At the PBEsol level, Ti₆AlGa₂N₃ (space group C2/c, #15) shows a N(E) within ~0.4 eV of EF of 0.457 states/eV per atom, a G_VRH of 104.8 GPa, a modulus of elasticity (Hill average) of 259.4 GPa, a max. Γ phonon freq. (computed cell) of 629.5 cm-1, an E − E(C2/m order, 67% unlike pairs) of 0.021 meV per atom and a Poisson's ratio νH in the Hill approximation of 0.238. According to r2SCAN, Ba₃Sr₃Ir₃Al₂Ga (space group Cm, #8) (-1.6% uniaxial strain along [010]) has a N(E) within ~0.4 eV of EF of 0.760 states/eV per atom, a ΔE vs. the undeformed cell of 1.286 meV per atom and a stress along the uniaxial loading direction (positive for tension) of -0.729 GPa. According to r2SCAN, Hf₄CO (space group I4₁md, #109) has a N(E) within ~0.4 eV of EF of 0.385 states/eV per atom. According to HSE06, ZrMn₆GaPb₅ (space group P6̄m2, #187) (remark: not the ground state) has a N(E) within ~0.4 eV of EF of 0.378 states/eV per atom, a spin polarization near the Fermi level of -13.58 % and a max. atomic spin moment ms of 4.305 Bohr magnetons. According to HSE06, CaNi2Pd2Al6 (space group Amm2) (on the lattice of CaNi2Pd2Ga6) has a N(E) within ~0.4 eV of EF of 0.313 states/eV per atom. According to PBEsol, Pd9CuSn2 (space group P4/mmm) (+1% uniaxial strain along [110]) has a N(E) within ~0.4 eV of EF of 0.797 states/eV per atom, a ΔE vs. the undeformed cell of 0.509 meV per atom and a stress along the uniaxial loading direction (positive for tension) of 1.157 GPa. According to WC, Ti₅Co₂ (space group C2/c, #15) (at 15 GPa) (remark: doubtful: the average over energy may be far from the value at the Fermi level itself, and can even change the other way) has a N(E) within ~0.4 eV of EF of 1.068 states/eV per atom. At the AM05 level, La₃Cr₂N₆ (space group I4/mmm, #139) (spins alternating (110) planes) shows a N(E) within ~0.4 eV of EF of 0.631 states/eV per atom and a max. atomic spin moment ms of 0.403 Bohr magnetons.